Simulation summary

crystal & space group & theory & volume [Å³/atom] \\
\hline
Ba$_{3}$IrO$_{5}$ & P4/mmm, #123 & r2SCAN meta-GGA & 16.7 \\
6H-perovskite Ba$_{3}$Ir$_{2}$NiO$_{9}$ & - & r2SCAN meta-GGA & 13.6 \\
As$_{2}$MgO$_{7}$Sr & P2$_{1}$/c, #14 & HSE06 hybrid DFT & 14.1 \\
Ag8InAl7Te16 & I-4 & HSEsol & 30.1 \\